Calculated properties

According to PBEsol+DMFT, Mn4Zn3GaPb4 (space group Amm2) (remark: not the ground state) has a maximum dynamically screened moment of a d shell in the paramagnetic state of 3.404 Bohr magnetons and a max. d-shell μ$_{inst}$ of 3.566 Bohr magnetons.

At the LDA level, SnTlSe$_{3}$ (space group P-31m, #162) shows a density of states within about 0.2 eV of the Fermi energy of 0.123 states/eV per atom.

At the rVV10 level, WZrS$_{3}$Te (space group P3m1, #156) shows an average volume per atom of 22.7 Å^3/atom.

At the r²SCAN level, rhombohedral BiAlO3 (space group R3c) (+2.4% biaxial strain in the (11-20) plane) shows a computed direct gap E$_{g}$,dir of 3.537 eV.